Simulation summary

compound  case  theory  remark  result
amorphous SiO2 with 4.1 OH per nm²  Si atom (in C2H7O2Si; bonded to 2 O and C, and to O of the surface) of the adsorbed product of the step O-SiMe(OMe)2* + H2O → O-SiMe(OH)(OMe)* + MeOH (earlier: SiMe(OMe)3 binds at O-H and loses OMe as MeOH), coverage 0.69 per nm²  r2SCAN ΔSCF on r2SCAN+rVV10 geometries  its lab check passed, but had no case like this; one small patch, and a learned potential made the glass; the surface is metastable, as it has a lower form; the product may have lower forms  core-level Si 2p3/2 binding energy (from the vacuum level of the adsorbate-free surface, calibrated to one measured line) 107.83 eV; core-level Si 2p3/2 binding-energy shift (relative to the substrate's own line) -1.03 eV; initial-state part of the Si 2p3/2 shift (relative to the substrate's own line) -1.22 eV; final-state (screening) part of the Si 2p3/2 shift (relative to the substrate's own line) 0.19 eV
bare Si(100) in the p(2×2) buckled-dimer reconstruction  surface Si atom (bonded to 3 Si, and to Cl of the adsorbate; 0.5 Å below the adsorbate-free surface's top heavy atom) beside intact adsorbed MoO2Cl2, adsorbed at a surface density of 0.85 × 10¹⁴ per cm²  PBEsol ΔSCF on r2SCAN+rVV10 geometries  its lab check passed, but had no case like this; at best metastable, as a reacted form is lower  core-level Si 2p3/2 binding energy (from the vacuum level of the adsorbate-free surface, calibrated to one measured line) 105.12 eV; core-level Si 2p3/2 binding-energy shift (relative to the substrate's own line) 0.78 eV